DFT results

In experiments on ScB2 (P6/mmm), the formation enthalpy is -0.915 eV/atom (298 K). We ran LAK on AlB2-type ScB2 (P6/mmm) and found that its formation enthalpy is -0.9 eV per atom.

We ran revTPSS on IrPdPt2Si4 (Pm) (remark: doubtful: it includes the strain energy of another functional's geometry) and found that its formation enthalpy is -0.7 eV per atom.

When Ru2ScLiO6 (I-42m) is calculated with WC, the formation enthalpy is -1.7 eV per atom.

Experimentally, GaSe (phase not stated) has a formation enthalpy of -146.4 kJ/mol (298 K). When 2H β-GaSe is calculated with DFT (LDA), the formation enthalpy is -0.6 eV per atom.

In the lab, SrZrO3 (Pnma) shows a formation enthalpy of -1778.2 kJ/mol (298 K). When SrZrO3 (P4mm) is calculated with DFT-PBEsol, the formation enthalpy is -3.4 eV per atom.

When AlGaInSb3 (P3m1) is calculated with PET-OMat-S (machine-learned potential), the formation enthalpy is -0.1 eV per atom.

We ran PBE+D3 on K4Cl3Br (R-3m) and found that its formation enthalpy is -2.1 eV per atom.

We ran MACE-MPA-0 (machine-learned potential) on PbSi3C4 (P3m1) and found that its formation enthalpy is 0.3 eV per atom.

When ScY2InO6 (R3) is calculated with DFT-PBE (remark: doubtful: it includes the strain energy of another functional's geometry), the formation enthalpy is -3.0 eV per atom.

We ran PET-OMat-S (machine-learned potential) on Co2Al2WTi (P-4m2) and found that its formation enthalpy is -0.2 eV per atom.

We ran DFT-PBEsol on ordered Nb0.5Ta0.5W (Cmm2) and found that its formation enthalpy is 0.0 eV per atom.

When InTe (I4/mcm) is measured, the formation enthalpy is -17.2 kcal/mol (298 K). When InTe (P-6m2) is calculated with r2SCAN+D3(BJ) (remark: doubtful: it includes the strain energy of another functional's geometry), the formation enthalpy is -0.4 eV per atom.

When AlTlIn2Sb4 (P-4m2) is calculated with MACE-MPA-0 (machine-learned potential), the formation enthalpy is -0.1 eV per atom.

When Cu2NiNb (F-43m) is calculated with PET-OMat-S (machine-learned potential), the formation enthalpy is 0.0 eV per atom.

When CoRu (P63/mmc) is calculated with DFT-PBEsol, the formation enthalpy is 0.2 eV per atom.

When ordered InP0.25As0.75 (Pmm2) is calculated with DFT (LDA), the formation enthalpy is -0.2 eV per atom.

We ran MACE-MPA-0 (machine-learned potential) on Co7Ti4Ge6 (Im-3m) and found that its formation enthalpy is -0.5 eV per atom.

We ran DFT-r2SCAN on Al3Te2S (P-3m1) and found that its formation enthalpy is -0.3 eV per atom.

When TiGe2 (Immm) is calculated with optB88-vdW, the formation enthalpy is -0.2 eV per atom.

We ran DFT (LDA) on Ge3Si11 (R3m) (remark: doubtful: it includes the strain energy of another functional's geometry) and found that its formation enthalpy is 0.0 eV per atom.

When VTaO4 (I41md) is calculated with DFT-r2SCAN, the formation enthalpy is -3.0 eV per atom.

When ZnFeTe2 (P-4m2) is calculated with DFT-PBEsol, the formation enthalpy is 0.0 eV per atom.

When Ir2Pb2O5 (P4/mmm) is calculated with DFT-PBEsol, the formation enthalpy is -0.6 eV per atom.

We ran DFT (LDA) on Mg6SSe4Te (P3m1) (remark: doubtful: it includes the strain energy of another functional's geometry) and found that its formation enthalpy is -1.2 eV per atom.